Calculated properties

* CrRhPtPd in P4mm, Mn substituting for Cr, 1 in 8: DFT (r2SCAN) density of states within about 0.4 eV of the Fermi level 0.812 states/eV per atom, spin polarisation near the Fermi level 0.61 %, net spin moment of the cell 0.533 μB, largest spin moment on one atom 3.648 μB
* Lu5Tl3 in P63/mcm, neutral Tl vacancy, 32-atom cell: DFT (r2SCAN) density of states within about 0.4 eV of the Fermi level 0.811 states/eV per atom
* ScPdZn4 in F-43m, neutral Pd vacancy, 24-atom cell: DFT (r2SCAN) density of states within about 0.4 eV of the Fermi level 0.517 states/eV per atom
* Sr2CaPt4Ga3 in C222: hybrid DFT (HSE06) density of states within about 0.4 eV of the Fermi level 0.371 states/eV per atom
* Y8C3Se4O in R-3m, neutral native Se interstitial, cell size N_atoms = 32: v2-sregTM density of states within about 0.4 eV of the Fermi level 0.171 states/eV per atom
* V (vanadium) in Pm-3n, neutral monovacancy (12-fold site), cell size N_atoms = 32: DFT (LDA) density of states within about 0.4 eV of the Fermi level 1.472 states/eV per atom
* MoAs2 (molybdenum diarsenide) in Cmc2_1, neutral Mo vacancy, cell size N_atoms = 36: TM density of states within about 0.4 eV of the Fermi level 0.314 states/eV per atom
* Ba3ZrTa2O9 in P4/mmm: HISS density of states within about 0.4 eV of the Fermi level 0.160 states/eV per atom
* Ta4TiC5 in R-3m, Si-on-C substitution (site 2 of 3), 1 of 20 replaced: DFT (r2SCAN) density of states within about 0.4 eV of the Fermi level 0.294 states/eV per atom
* Pd6AuSn12 in R-3, neutral Pd vacancy, cell size N_atoms = 38: hybrid DFT (HSE06) density of states within about 0.4 eV of the Fermi level 0.407 states/eV per atom
* Sn4Sb3Te in Cmmm: DFT (r2SCAN) density of states within about 0.4 eV of the Fermi level 0.453 states/eV per atom
* Ca2Ni3P4 in P-4m2: hybrid DFT (HSE06) density of states within about 0.4 eV of the Fermi level 0.348 states/eV per atom
* Sc4Ag2CuAl in R-3m, neutral Cu-on-Al antisite, 32-atom cell: DFT (r2SCAN) density of states within about 0.4 eV of the Fermi level 0.765 states/eV per atom
* NbNiSn in P63/mmc, neutral Ni vacancy, 36-atom cell: DFT-PBEsol density of states within about 0.4 eV of the Fermi level 0.871 states/eV per atom
* Ca3Al4Sn2 in P31m, As substituting for Sn, 1 in 6: r²SCAN+SOC density of states within about 0.4 eV of the Fermi level 0.320 states/eV per atom
* Pt6Pd2Cu in P-6m2: r²SCAN+SOC density of states within about 0.4 eV of the Fermi level 1.157 states/eV per atom
* Ba2CoZnN in P4/mmm, Mg substituting for Zn, 1 in 6: DFT-PBEsol density of states within about 0.4 eV of the Fermi level 0.612 states/eV per atom
* tetragonal yttrium disilicide, La-on-Y substitution, 1 of 10 replaced: DFT (r2SCAN) density of states within about 0.4 eV of the Fermi level 0.436 states/eV per atom
* fcc cobalt, substitutional Sc, 1 of 27 replaced: DFT (LDA) density of states within about 0.4 eV of the Fermi level 1.273 states/eV per atom, spin polarisation near the Fermi level -45.95 %, largest spin moment on one atom 1.564 μB
* Ti5Ge3O in P6_3/mcm, Zr-on-Ti substitution (8-fold site), 1 of 20 replaced: DFT-PBEsol density of states within about 0.4 eV of the Fermi level 0.576 states/eV per atom
* Co7Ni in Fm-3m, Ir-on-Co substitution (next to 12 Co), dopant: Ir, 3.57%: DFT-PBEsol density of states within about 0.4 eV of the Fermi level 1.153 states/eV per atom, spin polarisation near the Fermi level -56.39 %, net spin moment of the cell 47.36 μB, largest spin moment on one atom 1.699 μB
* La2Ni3PtSi3Ge in P-4m2: r²SCAN+rVV10 density of states within about 0.4 eV of the Fermi level 0.543 states/eV per atom, energy of mixing from La2Ni3PtGe4 and La2Ni3PtSi4 in the P-4m2 structure 2.650 meV/atom
* Sr2In2Bi2As in C2/m: DFT (r2SCAN) density of states within about 0.4 eV of the Fermi level 0.303 states/eV per atom
* NbIrNi4 in F-43m, neutral Ni antisite on the Ir site, cell size N_atoms = 24: r²SCAN+rVV10 density of states within about 0.4 eV of the Fermi level 0.993 states/eV per atom